{"formula": "amorphous Si3N4 with 4.3 NH2 and 4.3 NH per nm²", "case": "reaction N-H* + MoCl5 → N-MoCl4* + HCl at a full inhibitor layer of butanoic acid (bound by nPrCOOH + NH2* → C4H7O2* + NH3; 4.3 per nm²), 1.16 nm² cell, gas at 10 Pa", "xc": "transition-state theory on HSE06-D3(BJ)//r²SCAN+rVV10", "remark": "not checked against measurements; from a constrained structure, not a true saddle; its edge-sharing tetrahedra may be unusually reactive; its electronic state is in doubt; one patch of a glass that a learned potential made; the slab has a lower form; with estimated vibrations", "Arrhenius activation energy for reaction from the adsorbed state (400 °C) [eV]": 1.63, "log10 of the rate constant from the adsorbed state in s⁻¹ at 400 °C": -1.5}
{"formula": "amorphous SiO2 with 4.1 OH per nm²", "case": "reaction O-H* + MoOCl4 → O-MoOCl3* + HCl, 1.45 nm² cell, gas at 10 Pa", "xc": "transition-state theory on ωB97M-V//r²SCAN+rVV10", "remark": "r2SCAN+rVV10 missed its lab check on sticking probabilities; one patch of a glass that a learned potential made; the slab has a lower form", "Arrhenius activation energy for reaction from the adsorbed state (250 °C) [eV]": 0.53, "log10 of the rate constant from the adsorbed state in s⁻¹ at 250 °C": 7.2, "log k_b (base 10, backward reaction, s⁻¹) at 250 °C": 11.2, "log10 of the reactive sticking coefficient at 250 °C": -1.7}
{"formula": "non-crystalline Al₂O₃ with 7.2 surface OH groups per square nanometer", "case": "reaction C3H9OSi* + H2O → C3H10OSi + OH* at a full inhibitor layer of (dimethylamino)trimethylsilane (bound by SiMe3(NMe2) + H* → SiC3H9* + C2H7N; 2.7 per nm²), supercell area 1.11 nm², p_gas = 10 Pa", "xc": "transition-state theory on ωB97M-V//r²SCAN+rVV10", "remark": "r2SCAN+rVV10 missed its lab check on layers' densities and losses; a higher saddle may lie on the way; one patch of a glass that a learned potential made; other bonds change too; the slab has a lower form", "Arrhenius activation energy for reaction from the adsorbed state (250 °C) [eV]": 1.33, "log10 of the rate constant from the adsorbed state in s⁻¹ at 250 °C": -0.2, "log k_b (base 10, backward reaction, s⁻¹) at 250 °C": 6.4, "log10 of the reactive sticking coefficient at 250 °C": -9.3}
{"formula": "bare Ru(0001) slab", "case": "reaction Si(OH)(OtBu)3 → C12H27O4Si* + H* (by O-H scission; Si(OH)(OtBu)3 = tris(tert-butoxy)(hydroxy)silane), supercell area 1.01 nm², p_gas = 10 Pa", "xc": "transition-state theory on optB88-vdW//r²SCAN+rVV10", "remark": "r2SCAN+rVV10 missed its lab check on sticking probabilities; crowded by its periodic images; with estimated vibrations", "Arrhenius activation energy for reaction from the adsorbed state (250 °C) [eV]": 0.40, "log10 of the rate constant from the adsorbed state in s⁻¹ at 250 °C": 8.2, "log k_b (base 10, backward reaction, s⁻¹) at 250 °C": 1.8, "log10 of the reactive sticking coefficient at 250 °C": 0.0}
{"formula": "bare W(110) slab", "case": "reaction HfCp(NMe2)3 → C11H22HfN3* + H* (by C-H scission; HfCp(NMe2)3 = (cyclopentadienyl)tris(dimethylamido)hafnium) at a full inhibitor layer of trimethylamine (bound by NMe3 → C3H8N* + ½ H2; 3.4 per nm²), supercell area 1.48 nm², p_gas = 10 Pa", "xc": "transition-state theory on r²SCAN+rVV10", "remark": "not checked against measurements; the inhibitors move aside, over an unknown barrier; with estimated vibrations", "Arrhenius activation energy for reaction from the adsorbed state (250 °C) [eV]": 1.46, "log10 A (s⁻¹), reaction from the adsorbed state, 250 °C": 8.2, "log10 of the rate constant from the adsorbed state in s⁻¹ at 250 °C": -5.9, "log10 of the reactive sticking coefficient at 250 °C": -18.7}
{"formula": "non-crystalline HfO₂ with 6.7 surface OH groups per square nanometer", "case": "reaction [C2H5O]* + Ru(EtCp)2 → EtCp* + [C2H5O]Ru(EtCp) (Ru(EtCp)2 = bis(ethylcyclopentadienyl)ruthenium) at a full inhibitor layer of ethanol (bound by EtOH + OH* → C2H5O* + H2O; 5.9 per nm²), supercell area 1.19 nm², p_gas = 10 Pa", "xc": "transition-state theory on ωB97M-V//r²SCAN+rVV10", "remark": "not checked against measurements; an inhibitor lifts off the surface, over an unknown barrier; from a constrained structure, not a true saddle; one patch of a glass that a learned potential made; with estimated vibrations", "Arrhenius activation energy for reaction from the adsorbed state (250 °C) [eV]": 5.21, "log10 of the rate constant from the adsorbed state in s⁻¹ at 250 °C": -37.7, "log10 of the reactive sticking coefficient at 250 °C": -48.2}
{"formula": "bare Cu(111) slab", "case": "reaction [C8H17S]* + Ru(EtCp)2 → EtCp* + [C8H17S]Ru(EtCp) (Ru(EtCp)2 = bis(ethylcyclopentadienyl)ruthenium) at a full inhibitor layer of 1-octanethiol (bound by OctSH → C8H17S* + ½ H2; 6.1 per nm²), supercell area 1.48 nm², p_gas = 10 Pa", "xc": "transition-state theory on r²SCAN+rVV10", "remark": "not checked against measurements; an inhibitor lifts off the surface, over an unknown barrier; from a constrained structure, not a true saddle; with estimated vibrations", "Arrhenius activation energy for reaction from the adsorbed state (250 °C) [eV]": 8.60, "log10 A (s⁻¹), reaction from the adsorbed state, 250 °C": 13.9, "log10 of the rate constant from the adsorbed state in s⁻¹ at 250 °C": -68.9, "log10 of the reactive sticking coefficient at 250 °C": -83.9}
{"formula": "non-crystalline TiO₂ with 4.1 surface OH groups per square nanometer", "case": "reaction C4H9S* + H2O → BuSH + OH* at a full inhibitor layer of butanethiol (bound by BuSH + OH* → C4H9S* + H2O; 2.7 per nm²), supercell area 1.46 nm², p_gas = 10 Pa", "xc": "transition-state theory on ωB97M-V//r²SCAN+rVV10", "remark": "r2SCAN+rVV10 missed its lab check on layers' densities and losses; one patch of a glass that a learned potential made", "Arrhenius activation energy for reaction from the adsorbed state (250 °C) [eV]": 0.60, "log10 of the rate constant from the adsorbed state in s⁻¹ at 250 °C": 6.7, "log k_b (base 10, backward reaction, s⁻¹) at 250 °C": 5.6, "E_a,des of the gaseous product at 250 °C (Arrhenius) [eV]": 0.89, "log10 of the desorption rate constant of the gaseous product in s⁻¹ at 250 °C": 8.7, "log10 of the reactive sticking coefficient at 250 °C": -2.3}